Computed values

crystal; space group; case; functional; remark; defect formation energy [eV]
monoclinic Pt7CaBa2B2; C2/m, No. 12; neutral Ca on the Pt site (13-fold site), 36 atoms per supercell, pure elements as reference; r²SCAN+SOC; doubtful: it includes the strain energy of another functional's geometry; 1.81
Li2HfTeO6; R3; neutral O vacancy (4-fold site), 70-atom cell, from the pure elements; DFT (PBEsol); -; 2.86
tetragonal Au2NpSi2; I4/mmm, No. 139; neutral Si vacancy, 25 atoms per supercell, pure elements as reference; DFT (PBEsol); -; 1.13
rhombohedral Sc2SeS; R3m, No. 160; neutral C interstitial, 52 atoms per supercell, pure elements as reference; HSE06 hybrid DFT; doubtful: it includes the strain energy of another functional's geometry; 2.87
tetragonal Pd6TiSr; P4/mmm, No. 123; neutral Pd vacancy (next to 8 Pd and 4 Sr), 32 atoms per supercell, pure elements as reference; HSE06 hybrid DFT; doubtful: it includes the strain energy of another functional's geometry; 0.77
rhombohedral Mg2STe; R3m, No. 160; neutral Te vacancy, 64 atoms per supercell, pure elements as reference; DFT (PBEsol); -; 2.56
orthorhombic Zr6NO2; Pnnm, No. 58; neutral N interstitial, 36 atoms per supercell, pure elements as reference; r²SCAN+D3(BJ)-ATM; -; -3.32
rhombohedral AlZn2Ba; R-3m, No. 166; neutral Al on the Zn site, 32 atoms per supercell, pure elements as reference; r2SCAN meta-GGA; -; 0.11